{"formula": "BeThO3", "sg": "Pm-3m", "xc": "hybrid DFT (HSE06)", "theoretical band gap [eV]": 4.01}
{"formula": "Cd4SiAs4", "sg": "#141", "xc": "r²SCAN+rVV10", "theoretical band gap [eV]": 0.62}
{"formula": "Tl4Si2Te5Se", "sg": "#2", "xc": "hybrid DFT (HSE06)", "theoretical band gap [eV]": 1.04}
{"formula": "Bi2Mg2Li4KSb", "sg": "#160", "xc": "HSE06+D3", "theoretical band gap [eV]": 1.39}
{"formula": "Rh2ScTmTe2", "sg": "#122", "xc": "hybrid DFT (HSE06)", "remark": "4f levels left out", "theoretical band gap [eV]": 0.80}
{"formula": "AlCoVB6", "sg": "#55", "xc": "DFT (r2SCAN)", "theoretical band gap [eV]": 0.00}
{"formula": "Zr7Mg2O16", "sg": "#2", "xc": "DFT (r2SCAN)", "theoretical band gap [eV]": 4.20}
{"formula": "AcKS2", "sg": "#194", "xc": "hybrid DFT (HSE06)", "theoretical band gap [eV]": 3.66}